Crystal; Symmetry; Functional; Resistivity times mean free path along worst axis [×10⁻¹⁶ Ω m²]
Au₂InAl₃; P-4m2, tetragonal; r²SCAN; 12.5
ScMg₅; C2/m, monoclinic; r²SCAN; 17.7